ThLu2S3 [P-3m1] was studied in r²SCAN, where its distance between the nearest lutetium and sulfur atoms equals 2.63 Å and its distance between the nearest thorium and sulfur atoms equals 2.90 Å.